formula; symmetry; system; functional; remark; result
MnAl5; P-62m; -; DFT-r2SCAN; -; softest optical mode frequency at q = 0 (negative if unstable) 180.2 cm-1
La2YCu3O6; C2/m; -; DFT-PBEsol; -; ΔEf -2.38 eV per atom
AgCu2AuSn2; I4mm; -; vdW-DF-cx; -; ΔEf 0.00 eV per atom
Ga4AsSb3; P-4m2; -; DFT-r2SCAN; -; "C33 92.54 GPa; C44 46.02 GPa; Poisson's ratio (Voigt–Reuss–Hill average) 0.237; HV (empirical estimate) 5.583 GPa; polycrystalline longitudinal elastic wave velocity vl 4.424 km/s; transverse acoustic velocity vT in polycrystalline form 2.599 km/s"
Nb2IrCo5; Amm2; -; HISS; -; average volume per atom 12.0 A^3/atom
MgH2; Pnma; -; DFT-PBEsol; without LO-TO splitting; highest-frequency Γ mode without LO–TO splitting 1240 cm-1
ScIn2N3; P3m1; -; PBEsol on HSE06 bands+SOC; -; "directionally averaged electron mobility at 300 K 1189 cm2/V·s; electron mobility perpendicular to the c axis at 300 K 1313 cm2/V·s; electron mobility (∥ c, 300 K) 940.1 cm2/V·s; directionally averaged electron mobility in the plane of the applied strain at T = 300 K 1313 cm2/V·s; electron mobility perpendicular to the strained plane at 300 K 940.1 cm2/V·s; μp at 300 K (isotropic average) 35.27 cm2/V·s"
RbFeSe2; C2/c; -; r2SCAN+rVV10; doubtful: it includes the strain energy of another functional's geometry; ΔEf -0.92 eV per atom
Nb5Cr; Cmmm; -; PET-OMat-S (machine-learned potential); -; average volume per atom 17.2 A^3/atom
Zr2WSi6; C222; on the lattice of Ta2WSi6; DFT-r2SCAN; -; electronic DOS in a window of about ±0.2 eV centered on the Fermi energy 0.212 states/eV per atom
MgSnO3; P21/m; ε_biax = +1.5% in the (001) plane; r2SCAN+D3(BJ); -; "lattice constant a 5.779 Å; b-axis length 3.281 Å; c 7.749 Å; theoretical density 4.595 g/cm^3; mean nearest-neighbour distance 1.970 Å; shortest O–X distance (X in the first shell) 1.943 Å"
La2AgSn3; Cm; -; DFT-r2SCAN; -; average volume per atom 27.6 A^3/atom